{"formula": "Ga2O3 with an amorphous structure", "case": "O atom (bonded to 3 Ga; 3.05 Å from the defect) at interstitial H (charge +1; as a hydroxyl; nearest metals Ga at 2.5 Å, Ga at 2.6 Å, Ga at 2.6 Å, Ga at 3.2 Å and Ga at 3.3 Å)", "xc": "r2SCAN", "remark": "not checked against measurements; a learned potential made the glass; without the cell's charged background, about 0.2 eV higher per unit of positive charge; with the core hole its sign may differ", "O 1s binding energy shift without final-state effects, relative to the O average in the defect-free film [eV]": -0.03, "change in the atom's initial-state O 1s binding energy on introducing the defect [eV]": 0.04}